First-principles data

BaSiClF₅ (I4mm, tetragonal) | AM05 (remark: doubtful: the cell and its end members may not have kept one structure) | mixing enthalpy with respect to Fm-3m BaSiF₆ and Fm-3m BaSiCl₆: -8.025 meV atom⁻¹